First-principles data

We ran r2SCAN+rVV10 on pyridine adsorbed on Si(100)-(2×1), with one F on each dimer atom (coverage 0.85 per nm², reacted: its N on 1 Si, 1 of its C on 1 Si, inserted into a surface bond, and in the surface 1 Si-Si bond opened) (remark: not checked against measurements; other products may be lower) and found that its reactive chemisorption energy, gas-phase reference (negative = exothermic) is -0.70 eV.
When vacancy-assisted gold migration in MoSi2 (I4/mmm, tetragonal) (on Si's site, paired with a vacancy of Si) is calculated with optB86b-vdW on r2SCAN geometries (remark: not checked against measurements; may not be converged with the cell's size), the vacancy–solute binding energy, positive for attraction is -0.17 eV.
When F⁺ fragment ion production via e⁻ + WF3(OH) → WF2(OH) + F⁺ + 2e⁻ in the gas phase is calculated with B2GP-PLYP-D3(BJ)//ωB97X-D3(BJ) (remark: not checked against measurements; a ground state's spin is unsure), the thermochemical threshold at 0 K is 22.92 eV.
We ran a collision-limit estimate on ωB97M(2)//PBE0-D3(BJ) on the gas-phase reaction Co(OAc)2 → Co(OAc) + OAc (remark: not checked against measurements) and found that its log10 of the upper limit to the high-pressure-limit rate constant (s⁻¹) at 200 °C is -32.2, its log10 of the upper limit to the high-pressure-limit rate constant (s⁻¹) at 300 °C is -23.1 and its log10 of the upper limit to the high-pressure-limit rate constant (s⁻¹) at 400 °C is -16.8.